Calculated properties

[Ce(C6H5O3)(H2O)6]²⁺ in aqueous solution, dodecahedral, doublet, ligand bound by 1 carbonyl O and 1 phenolic O; ligand, in any protonation state: maltolate by B3LYP-D4/C-PCM with no outer waters => bond distance d(O–H) for the H with the most positive atomic charge 0.970 Å, zero-point vibrational energy 635.1 kJ/mol, cerium coordination number (CN) 8
paraguanajuatite (Bi2Se3), Bi-site Cu, with the pure elements as reservoirs by HSE06 (remark: not checked against measurements) => defect formation energy with E_F halfway between the VBM and CBM 1.03 eV, equilibrium charge state for a mid-gap Fermi level -2 e, E_form at the VBM (q = -2) 1.87 eV
gaseous OCH2CF3, name: 2,2,2-trifluoroethoxyl radical by G0W0@ωB97X-D3(BJ)//ωB97X-D3(BJ) (remark: not checked against measurements) => binding energy of occupied level 1, counted from the highest, with levels of like energy grouped 11.8 eV, binding energy of occupied level 2, counted from the highest, with levels of like energy grouped 12.5 eV, binding energy of occupied level 3, counted from the highest, with levels of like energy grouped 13.7 eV, binding energy of occupied level 4, counted from the highest, with levels of like energy grouped 15.3 eV, binding energy of occupied level 5, counted from the highest, with levels of like energy grouped 15.6 eV, binding energy of occupied level 6, counted from the highest, with levels of like energy grouped 15.9 eV
SiBr4(a) → SiBr3(a) + Br(a) on the Si-terminated (110) face of Mo5Si3 by r2SCAN+rVV10//rev-vdW-DF2 (remark: not checked against measurements) => reaction energy relative to isolated adsorbed species, without coadsorbate interactions -1.76 eV
diamond cubic Si [Fd-3m, No. 227], Cr–Sn complex (Cr_i–Sn_Si), charge +1, spin 5/2, about C2v symmetry, nucleus: Si with 4 Si at 2.32 to 2.36 Å, 4.83 Å from the atom with the most spin, mean of 2 alike by r2SCAN on HSE06 geometries => net spin within the atom's Voronoi cell 0.013 electrons
reaction Si2Cl6* → SiCl2SiCl3* + Cl* on Si-terminated Mo3Si(110) precovered with 3.0 CO per nm², 1.35 nm² cell by rev-vdW-DF2 (remark: DFT didn't follow the whole path) => length of the breaking Si-Cl bond in the transition state 2.14 Å, imaginary frequency of the transition state (magnitude, rigid slab) 36 1/cm, transition-state net Bader charge of the adsorbate -0.26 e, zero-point energy contribution to the forward activation barrier -0.02 eV
O-deficient Mg-doped monoclinic ZrO2 (P21/c), 3.12% of cations replaced by Mg, 1.56% of O sites vacant to balance the dopant and 3.12% more vacant and uncompensated, stress-free, one quasi-random Zr31MgO61 cell by r2SCAN+rVV10 (remark: not checked against measurements) => average clamped static dielectric constant 19.6, direction-averaged optical permittivity 5.40, lowest principal static κ at fixed strain 16.5, intermediate principal value of the clamped static dielectric tensor 20.5, largest principal static dielectric constant at fixed strain 21.7
amorphous In-Ga-Zn oxide (In:Ga:Zn = 10:1:1), O atom (bonded to 3 In; 3.37 Å from the defect) at an O vacancy holding one H (charge -1; as H on metal; the missing O was bonded to 2 In and 1 Ga; nearest metals In at 1.6 Å, In at 2.1 Å, Ga at 2.4 Å, Zn at 3.6 Å and In at 3.9 Å) by HSE06 on r2SCAN geometries (remark: such values missed their lab check; a learned potential made the glass; it may ionize in a larger cell; metals trap two of the electrons, and in HSE06 such forms are almost never as stable as charge +1) => ¹⁷O C_Q 5.58 MHz